| compound | symmetry | system | functional | result | observed |
|---|---|---|---|---|---|
| Sc2V3Sb4 | P21/m | - | r2SCAN+rVV10 | mass per unit volume 6.25 g/cc; E_hull (compound itself excluded from the hull) 43 meV/atom; energy of cohesion 4.44 eV per atom; D(E_F) 0.26 per eV per atom | - |
| PrCuO3 | Pnma, orthorhombic | nonmagnetic calculation | r2SCAN+U | mass per unit volume 6.69 g/cc | - |
| Ni | Fm-3m, cubic | nonmagnetic calculation | r2SCAN meta-GGA | mass per unit volume 9.33 g/cc; D(E_F) 3.423 per eV per atom | Ni (fcc, Fm-3m): density 8.9 g/cm³ (298 K) |
| NaBa2BrO6 | Fm-3m, cubic | - | r2SCAN meta-GGA | mass per unit volume 5.73 g/cc; E_hull (compound itself excluded from the hull) 61 meV/atom; energy of cohesion 3.91 eV per atom | - |
| CoAl3O6 | R32, rhombohedral | - | r2SCAN meta-GGA | mass per unit volume 4.61 g/cc; E_hull (compound itself excluded from the hull) 18 meV/atom; energy of cohesion 6.05 eV per atom | - |
| Co2NbTe6 | P63/mmc, hexagonal | - | r2SCAN meta-GGA | mass per unit volume 7.22 g/cc; E_hull (compound itself excluded from the hull) 18 meV/atom; energy of cohesion 3.55 eV per atom; D(E_F) 0.53 per eV per atom | - |
| CuNbO3 | C2/m, monoclinic | - | vdW-DF-cx | mass per unit volume 4.98 g/cc; E_hull (compound itself excluded from the hull) 42 meV/atom | - |
| CuSiO3 | P21/c | - | r2SCAN+U | mass per unit volume 4.17 g/cc; E_hull (compound itself excluded from the hull) 45 meV/atom | - |
| Al2Mo3N6 | P63/mcm, hexagonal | - | r2SCAN meta-GGA | mass per unit volume 6.66 g/cc; energy of cohesion 5.77 eV per atom | - |
| C54 TiGe2 | - | - | r2SCAN meta-GGA | mass per unit volume 6.76 g/cc; energy of cohesion 4.54 eV per atom; D(E_F) 0.33 per eV per atom | density 6.69 g/cm³ (TiSi2 type, X-ray) |
| Ba2LaTaO6 | C2/m, monoclinic | - | r2SCAN meta-GGA | mass per unit volume 7.08 g/cc; E_hull (compound itself excluded from the hull) -31 meV/atom; energy of cohesion 6.68 eV per atom | - |
| RbCuCoO2 | P-421m, tetragonal | - | r2SCAN+U | mass per unit volume 4.74 g/cc; E_hull (compound itself excluded from the hull) 151 meV/atom | - |
| TiGeO2 | P63/mmc, hexagonal | - | r2SCAN+U | mass per unit volume 4.09 g/cc; E_hull (compound itself excluded from the hull) 287 meV/atom; D(E_F) 0.24 per eV per atom | - |
| SrLa3SbSe4 | P4/nmm, tetragonal | - | r2SCAN meta-GGA | mass per unit volume 5.95 g/cc; E_hull (compound itself excluded from the hull) 79 meV/atom; energy of cohesion 5.01 eV per atom; D(E_F) 0.28 per eV per atom | - |
| U3N5 | R-3m, rhombohedral | - | r2SCAN meta-GGA | mass per unit volume 12.42 g/cc; E_hull (compound itself excluded from the hull) 56 meV/atom; energy of cohesion 6.65 eV per atom; D(E_F) 0.57 per eV per atom | - |
| Cs2AgScF6 | Fm-3m, cubic | - | r2SCAN meta-GGA | mass per unit volume 4.90 g/cc; E_hull (compound itself excluded from the hull) -19 meV/atom; energy of cohesion 4.57 eV per atom | - |
| InTiN2 | P3, trigonal | - | r2SCAN meta-GGA | mass per unit volume 6.15 g/cc; E_hull (compound itself excluded from the hull) 101 meV/atom; energy of cohesion 5.10 eV per atom; D(E_F) 0.19 per eV per atom | - |
| Li2IrTeSe5 | P1 | - | r2SCAN meta-GGA | mass per unit volume 5.67 g/cc; E_hull (compound itself excluded from the hull) 140 meV/atom; energy of cohesion 3.29 eV per atom; D(E_F) 0.60 per eV per atom | - |
| Al3C | P21/m, monoclinic | - | r2SCAN meta-GGA | mass per unit volume 2.79 g/cc; E_hull (compound itself excluded from the hull) 64 meV/atom; energy of cohesion 4.66 eV per atom; D(E_F) 0.17 per eV per atom | - |
| LaNbS4 | Pnna, orthorhombic | - | r2SCAN+rVV10 | mass per unit volume 4.27 g/cc; E_hull (compound itself excluded from the hull) 61 meV/atom; energy of cohesion 5.53 eV per atom | - |
| Ti3RuGa2Ge3 | Pmmm, orthorhombic | - | r2SCAN meta-GGA | mass per unit volume 6.87 g/cc; E_hull (compound itself excluded from the hull) 260 meV/atom; energy of cohesion 4.52 eV per atom; D(E_F) 0.57 per eV per atom | - |
| ScPdGe | P-62m, hexagonal | - | r2SCAN meta-GGA | mass per unit volume 7.25 g/cc; E_hull (compound itself excluded from the hull) -59 meV/atom; energy of cohesion 4.98 eV per atom; D(E_F) 0.59 per eV per atom | - |
| RuV2O7 | C2/m | - | r2SCAN+rVV10 | mass per unit volume 3.87 g/cc; E_hull (compound itself excluded from the hull) 24 meV/atom; energy of cohesion 5.75 eV per atom | - |
| PdInF5 | C2221, orthorhombic | - | r2SCAN meta-GGA | mass per unit volume 5.32 g/cc; E_hull (compound itself excluded from the hull) 13 meV/atom; energy of cohesion 3.75 eV per atom | - |
| SrFeF5 | C2/c, monoclinic | - | r2SCAN meta-GGA | mass per unit volume 3.53 g/cc; E_hull (compound itself excluded from the hull) 33 meV/atom; energy of cohesion 4.85 eV per atom | - |
| MoGeBi | Pnma | - | r2SCAN+rVV10 | mass per unit volume 9.84 g/cc; E_hull (compound itself excluded from the hull) 401 meV/atom; energy of cohesion 3.92 eV per atom; D(E_F) 0.54 per eV per atom | - |
| Ti9SnSi2C6 | R3m, rhombohedral | - | r2SCAN meta-GGA | mass per unit volume 5.03 g/cc; energy of cohesion 6.49 eV per atom; D(E_F) 0.329 per eV per atom | - |
| CoMn2S3 | Cmc21, orthorhombic | - | r2SCAN+rVV10 | mass per unit volume 3.67 g/cc; E_hull (compound itself excluded from the hull) 22 meV/atom; energy of cohesion 4.40 eV per atom | - |
| ZrSi2N4 | P6122, hexagonal | - | r2SCAN meta-GGA | mass per unit volume 4.25 g/cc; E_hull (compound itself excluded from the hull) 185 meV/atom; energy of cohesion 6.15 eV per atom | - |
| K2ReCl2F4 | R-3, rhombohedral | - | r2SCAN meta-GGA | mass per unit volume 3.83 g/cc; E_hull (compound itself excluded from the hull) 39 meV/atom; energy of cohesion 4.04 eV per atom | - |
| SrTiO2(TeO3) | P21/c | - | r2SCAN meta-GGA | mass per unit volume 5.17 g/cc; energy of cohesion 5.38 eV per atom | - |
| MnHf2TaN5 | P-1, triclinic | - | r2SCAN meta-GGA | mass per unit volume 9.70 g/cc; E_hull (compound itself excluded from the hull) 33 meV/atom; energy of cohesion 6.74 eV per atom | - |